First-principles data

r²SCAN run on triclinic GaInZn₃N₄ [P1] finished: crystal density = 6.14 g/cm3, energy relative to the most stable decomposition products = 24 meV per atom, E_coh = 3.36 eV per atom
r²SCAN run on tetragonal NiSrF₆ [P4₂/mcm] finished: crystal density = 4.13 g/cm3, energy relative to the most stable decomposition products = 58 meV per atom, E_coh = 4.15 eV per atom
r²SCAN+rVV10 run on hexagonal Nb₄CrSe₈ [P6₃/mmc] finished: crystal density = 6.66 g/cm3, energy relative to the most stable decomposition products = -20 meV per atom, E_coh = 5.09 eV per atom, DOS at E_F = 0.31 per eV per atom
r²SCAN+rVV10 run on monoclinic TaGa₂Te₅ [P2₁/m] finished: crystal density = 6.09 g/cm3, energy relative to the most stable decomposition products = 132 meV per atom, E_coh = 3.63 eV per atom, DOS at E_F = 0.27 per eV per atom
r²SCAN+rVV10 run on BeAl2Ge2As4 [I41/amd] finished: crystal density = 4.33 g/cm3, energy relative to the most stable decomposition products = 106 meV per atom, E_coh = 3.80 eV per atom
r²SCAN run on orthorhombic Ga₂Ca₂Te₅ [Pbca], spin-unpolarized finished: crystal density = 5.01 g/cm3, E_coh = 3.37 eV per atom
r²SCAN run on ScZr3O3N3 [R-3] finished: crystal density = 5.31 g/cm3, energy relative to the most stable decomposition products = 43 meV per atom, E_coh = 7.12 eV per atom
r²SCAN run on monoclinic Ga₂Ni₂Cr [Pm] finished: crystal density = 7.54 g/cm3, energy relative to the most stable decomposition products = 26 meV per atom, E_coh = 3.99 eV per atom, DOS at E_F = 0.35 per eV per atom
r²SCAN run on tetragonal W₂LaN₃ [P4/mmm] finished: crystal density = 11.13 g/cm3, energy relative to the most stable decomposition products = 114 meV per atom, E_coh = 6.61 eV per atom, DOS at E_F = 0.36 per eV per atom
r²SCAN+U run on triclinic Fe₂O(SO₄)₂·8H₂O [P1̄] finished: crystal density = 1.94 g/cm3, energy relative to the most stable decomposition products = 31 meV per atom [observed: Fe2(SO4)2O(H2O)8 (hohmannite, P-1): density = 2.255 g/cm³ (measured specific gravity)]
r²SCAN+U run on monoclinic Fe₂O₅As [P2₁/c] finished: crystal density = 4.16 g/cm3, energy relative to the most stable decomposition products = 33 meV per atom
r²SCAN run on trigonal Re₂Mo₆WC₉ [P321] finished: crystal density = 11.17 g/cm3, energy relative to the most stable decomposition products = 2 meV per atom, E_coh = 7.11 eV per atom, DOS at E_F = 0.15 per eV per atom